Computed values

## cubic Nb3W5 in Im-3m, Va(W)× defect (next to 6 Nb and 2 W), supercell size: 32 atoms
r2SCAN+rVV10 results
density of states within about 0.4 eV of the Fermi energy: 0.611 states/eV per atom

## PuIn in P4/mmm, (110) surface, 11.0 Å film
DFT (PBEsol) results
net spin moment: 2.83 μ_B/atom

## orthorhombic Au8CuIn2 in Immm, In(Au)× defect (12-fold site), supercell size: 33 atoms
r2SCAN+SOC results
density of states within about 0.4 eV of the Fermi energy: 0.314 states/eV per atom

## rhombohedral CsClF6 in R-3
SevenNet-l3i5 (machine-learned potential) results
frequency of the lowest Γ-point optical mode (negative values denote imaginary frequencies): 28.66 cm-1